Computed values

When Ta3Ir5 [Pbam] is calculated with DFT-HSE06 (remark: doubtful: it includes the strain energy of another functional's geometry), the ΔH_f is -0.75 eV atom⁻¹.
We ran DFT-r2SCAN on rhombohedral Ba2AuCu [R3m, no. 160] and found that its ΔH_f is -0.40 eV atom⁻¹.
We ran DFT-r2SCAN on orthorhombic ordered Ba2Mg0.5Zn0.5Bi2 [I222, no. 23] and found that its ΔH_f is -0.98 eV atom⁻¹.
We ran N12 on hexagonal ZrPtSi [P-62m, no. 189] (remark: doubtful: it includes the strain energy of another functional's geometry) and found that its ΔH_f is -1.27 eV atom⁻¹.